Computed values

| Formula | Symmetry | Method | Remark | Mixing energy relative to TaVSi and TiVSi in the P4/nmm structure [meV per atom] |
|---|---|---|---|---|
| TaTiV2Si2 | No. 99 | r2SCAN | doubtful | -18.22 |